Simulation summary

In3Ga2P2Bi3 (C2) was studied in GGA-PBEsol, where its shear modulus (Hill average) equals 23.93 GPa, its Young's modulus (Hill average) equals 61.66 GPa, its Poisson's ratio (Hill average) equals 0.288, its longitudinal speed of sound in a polycrystal equals 3.510 km/s, its transverse speed of sound in a polycrystal equals 1.915 km/s and its elastic Debye temperature equals 205.0 K.

CdInSbSe (R3m) was studied in r²SCAN, where its shear modulus (Hill average) equals 19.36 GPa, its Young's modulus (Hill average) equals 50.93 GPa, its elastic constant C11 equals 76.84 GPa, its elastic constant C12 equals 32.35 GPa, its elastic constant C13 equals 28.50 GPa and its elastic constant C33 equals 81.45 GPa.

Within PET-OMat-S (machine-learned potential), tetragonal CrZr5 (P4/mmm) is found to have a shear modulus (Hill average) of 17.77 GPa, a Young's modulus (Hill average) of 49.94 GPa, an elastic constant C11 of 132.5 GPa, an elastic constant C12 of 66.79 GPa, an elastic constant C13 of 70.02 GPa and an elastic constant C33 of 115.8 GPa.

Within MACE-MPA-0 (machine-learned potential), Sc4LaBi3O12 (P1) is found to have a shear modulus (Hill average) of 58.51 GPa, a Young's modulus (Hill average) of 147.2 GPa, a highest zone-centre vibration of the computed cell of 646.4 cm⁻¹, an energy of mixing from ScBiO3 and ScLaO3 in the Cc structure of 6.501 meV/atom, a Poisson's ratio (Hill average) of 0.258 and a longitudinal speed of sound in a polycrystal of 5.194 km/s.

orthorhombic BiZnBr (Cmcm) was studied in LDA, where its shear modulus (Hill average) equals 12.33 GPa, its Young's modulus (Hill average) equals 31.90 GPa and its Poisson's ratio (Hill average) equals 0.293.

trigonal GaZn2Pt2 (P-3m1) was studied in SevenNet-0 (machine-learned potential), where its shear modulus (Hill average) equals 21.31 GPa, its Young's modulus (Hill average) equals 60.38 GPa, its elastic constant C11 equals 150.5 GPa, its elastic constant C12 equals 103.9 GPa, its elastic constant C13 equals 98.09 GPa and its elastic constant C33 equals 188.2 GPa.

Ta2CrMn2V (C2/m) was studied in PET-OMat-S (machine-learned potential), where its shear modulus (Hill average) equals 73.65 GPa, its Young's modulus (Hill average) equals 198.1 GPa, its Poisson's ratio (Hill average) equals 0.345, its longitudinal speed of sound in a polycrystal equals 5.199 km/s, its transverse speed of sound in a polycrystal equals 2.530 km/s and its elastic Debye temperature equals 352.6 K.

Within MACE-MPA-0 (machine-learned potential), tetragonal RhMnTiHf (P4mm) is found to have a shear modulus (Hill average) of 74.15 GPa, a Young's modulus (Hill average) of 194.1 GPa, an elastic constant C11 of 290.0 GPa, an elastic constant C12 of 96.24 GPa, an elastic constant C13 of 116.3 GPa and an elastic constant C33 of 285.1 GPa.

triclinic AsSBr (P-1) was studied in vdW-DF3-opt2 (remark: doubtful: the cell is unstable against strain in DFT), where its shear modulus (Hill average) equals 9.16 GPa, its Young's modulus (Hill average) equals 24.33 GPa and its Poisson's ratio (Hill average) equals 0.329.

Mg3Zn3SSe2Te3 (Pm) was studied in MACE-MPA-0 (machine-learned potential), where its shear modulus (Hill average) equals 18.46 GPa, its Young's modulus (Hill average) equals 48.68 GPa, its highest zone-centre vibration of the computed cell equals 288.0 cm⁻¹, its energy of mixing from Zn6SSe2Te3 and Mg6SSe2Te3 in the Pm structure equals 16.23 meV/atom, its Poisson's ratio (Hill average) equals 0.318 and its longitudinal speed of sound in a polycrystal equals 4.075 km/s.

Within MACE-MPA-0 (machine-learned potential), rhombohedral ordered ScSi1.5Ge0.5 (R-3m) (remark: doubtful: the cell is unstable against strain in DFT) is found to have a shear modulus (Hill average) of 26.49 GPa, a Young's modulus (Hill average) of 71.30 GPa, an elastic constant C11 of 136.5 GPa, an elastic constant C12 of 68.91 GPa, an elastic constant C13 of 62.46 GPa and an elastic constant C33 of 75.38 GPa.

Within PET-OMAD-S+D3(BJ) (machine-learned potential), monoclinic ScBrI2 (C2/m) is found to have a shear modulus (Hill average) of 15.40 GPa, a Young's modulus (Hill average) of 38.18 GPa and a Poisson's ratio (Hill average) of 0.239.